Calculated properties

crystal, symmetry, functional, result
AuNb2Se6, C2/m, r2SCAN+rVV10, interband ε2 at 3 eV 8.8; interband ε2 at 5 eV 11
PaCuNaS3, Cmcm, r2SCAN, shortest Cu–S bond length 2.29 angstrom; shortest Pa–S bond length 2.74 angstrom; shortest Na–S bond length 2.97 angstrom